amorphous InGaZnO4, O atom (bonded to 1 In, 1 Ga and 2 Zn; to 1 In and 2 Zn without the defect; 3.66 Å from the defect) at interstitial H (charge -1; as a hydroxyl; nearest metals Zn at 2.6 Å, Zn at 2.7 Å, In at 2.7 Å, Ga at 3.1 Å and Ga at 3.3 Å) / r2SCAN (remark: such values missed their lab check; a learned potential made the glass; metals trap two of the electrons, and in HSE06 such forms are almost never as stable as charge +1; includes a lasting rearrangement of the glass) / quadrupole coupling C_Q of ¹⁷O -2.23 MHz / field-gradient asymmetry η 0.53